Simulation summary

Ba2MgAu [R3m], magnesium-site lead (Pb_{Mg}), 1/7 substitution by DFT-r2SCAN => DOS within ~0.4 eV of EF 0.897 states/eV per atom